DFT results

PBEsol+U gives the point defect Ag_Mg in MgSiO3 (magnesium metasilicate) [No. 12] (on 1 of 6 sublattice sites) a total magnetic moment per cell of 0.996 Bohr magnetons and a highest spin moment of any atom of 0.384 Bohr magnetons. HSE03 predicts that Pb substituting for In in InGaPAs [P3m1] (1 in 9) (remark: doubtful) has a total magnetic moment per cell of 1 Bohr magnetons. PBEsol predicts that the point defect Vac_K^{0} in perovskite potassium magnesium fluoride (40-site supercell) (remark: doubtful) has a total magnetic moment per cell of 0.204 Bohr magnetons and a highest spin moment of any atom of 0.006 Bohr magnetons. PBE gives the point defect Vac_Al^{0} (next to 2 As and 2 P) in InAl2PAs2 [No. 44] (30-site supercell) (remark: doubtful: the moment doesn't fit the electron count, so bands are partly filled on this k-mesh) a total magnetic moment per cell of 1.181 Bohr magnetons and a highest spin moment of any atom of 0.143 Bohr magnetons. PBE0 predicts that the point defect Mn_Zn in Cd2ZnTe3 [No. 119] (on 1 of 5 sublattice sites) (remark: doubtful) has a total magnetic moment per cell of 5 Bohr magnetons. r2SCAN predicts that the point defect C_N (site 5 of 8) in ordered Ge0.5Si2.5N4 [No. 6] (x_C = 12.5%) has a total magnetic moment per cell of 1 Bohr magnetons and a highest spin moment of any atom of 0.381 Bohr magnetons. LDA predicts that the point defect B_i^{0} in CsMnSb [No. 129] (24-site supercell) (remark: doubtful) has a total magnetic moment per cell of 0.005 Bohr magnetons and a highest spin moment of any atom of 4.230 Bohr magnetons. PBE gives the point defect C_N (next to 3 Al and 3 Sc) in Sc2AlN3 [No. 164] (on 1 of 12 sublattice sites) (remark: doubtful) a total magnetic moment per cell of 0.185 Bohr magnetons and a highest spin moment of any atom of 0.062 Bohr magnetons. PBE gives a neutral N vacancy (site 1 of 2) in ZrTiN2O [Cc] (30-atom cell) a total magnetic moment per cell of 0.996 Bohr magnetons and a highest spin moment of any atom of 0.224 Bohr magnetons. PBE+D3(BJ) gives the point defect Vac_Mg^{0} in MgAl2SiO6 [No. 164] (40-site supercell) a total magnetic moment per cell of 1.994 Bohr magnetons and a highest spin moment of any atom of 0.277 Bohr magnetons. PW91 predicts that the point defect Tl_Hg in ordered Mg0.5Hg0.5Se0.5Te0.5 [No. 160] (x_Tl = 14.3%) (remark: doubtful: the moment doesn't fit the electron count, so bands are partly filled on this k-mesh) has a total magnetic moment per cell of 0.548 Bohr magnetons and a highest spin moment of any atom of 0.092 Bohr magnetons. optB88-vdW predicts that Bi substituting for Mo (site 2 of 2) in Mo3WS8 [Imm2] (1 in 6) (remark: doubtful) has a total magnetic moment per cell of 0.001 Bohr magnetons and a highest spin moment of any atom of 0.000 Bohr magnetons. WC gives a neutral N vacancy (site 4 of 4) in Sn3N4 [P31c] (28-atom cell) (remark: doubtful) a total magnetic moment per cell of 0.001 Bohr magnetons and a highest spin moment of any atom of 0.000 Bohr magnetons. LAK predicts that the point defect C_N (next to 3 Al and 1 In) in ordered Al0.5In0.5N [No. 160] (x_C = 25%) (remark: doubtful) has a total magnetic moment per cell of 0.292 Bohr magnetons and a highest spin moment of any atom of 0.165 Bohr magnetons. PBE gives a neutral C interstitial in graphite (C) [P63/mmc] (36-atom cell) (remark: doubtful: the moment doesn't fit the electron count, so bands are partly filled on this k-mesh) a total magnetic moment per cell of 1.786 Bohr magnetons and a highest spin moment of any atom of 0.329 Bohr magnetons. PBE+D3(BJ) predicts that the point defect P_S (site 1 of 3) in ordered HfS1.5Se0.5 [No. 156] (on 1 of 12 sublattice sites) (remark: doubtful) has a total magnetic moment per cell of 0.212 Bohr magnetons and a highest spin moment of any atom of 0.025 Bohr magnetons. PBE gives Br substituting for S in 2H-LiNbS2 [P63/mmc] (6.25% Br) (remark: doubtful) a total magnetic moment per cell of 0.009 Bohr magnetons and a highest spin moment of any atom of 0.002 Bohr magnetons. PBEsol gives the point defect N_O (next to 1 W) in ordered W0.5Mo0.5O3 [No. 99] (x_N = 8.33%) a total magnetic moment per cell of 1 Bohr magnetons and a highest spin moment of any atom of 0.387 Bohr magnetons. PBE+D3 gives Hg substituting for Al (next to 3 As and 1 P) in GaAl2P2As [P3m1] (1 in 8) (remark: doubtful: the cell isn't fully relaxed) a total magnetic moment per cell of 0.555 Bohr magnetons and a highest spin moment of any atom of 0.148 Bohr magnetons. LDA gives the point defect Br_S (site 2 of 2) in ordered InTe0.25Se0.25S0.5 [No. 156] (on 1 of 8 sublattice sites) (remark: doubtful) a total magnetic moment per cell of 0.001 Bohr magnetons and a highest spin moment of any atom of 0.000 Bohr magnetons. PBEsol predicts that the point defect Vac_Li^{0} (6-fold site) in ordered Na0.25Li0.75H2N [No. 82] (32-site supercell) has a total magnetic moment per cell of 1 Bohr magnetons and a highest spin moment of any atom of 0.136 Bohr magnetons. LDA+U gives the point defect F_O (site 3 of 5) in TiO2 (titanium dioxide) [No. 5] (on 1 of 16 sublattice sites) a total magnetic moment per cell of 1 Bohr magnetons and a highest spin moment of any atom of 0.461 Bohr magnetons. HSEsol gives the point defect Vac_Al^{0} in AlSb (aluminum antimonide) [No. 156] ((0001)-oriented, in-plane biaxial strain of -0.75%, supercell size 36 atoms) a total magnetic moment per cell of 1 Bohr magnetons and a highest spin moment of any atom of 0.113 Bohr magnetons. PBEsol gives the point defect Vac_Na^{0} in monoclinic sodium hydroxide (24-site supercell) a total magnetic moment per cell of 1 Bohr magnetons and a highest spin moment of any atom of 0.061 Bohr magnetons.